According to MACE-MPA-0 (machine-learned potential), a neutral vacancy on the S sublattice (V(S)) (next to 2 Pd and 1 Pt) in PtPdTe2S2 (#6) (24-atom host supercell, chemical potentials taken from the elemental phases) (remark: doubtful: it includes the strain energy of another functional's geometry) has an E_form of 0.57 eV.
At the DFT (LDA) level, WTiO4 (#119) shows an a-axis lattice constant of 3.881 Å, a lattice constant c of 8.438 Å, a density ρ of 7.728 g/cm^3, an average distance from each atom to its closest neighbor of 1.941 Å and a shortest interatomic distance d_min of 1.941 Å.